VNi6Ge6 [P6/mmm] by PBEsol -> average volume per atom 12.7 Å³ per atom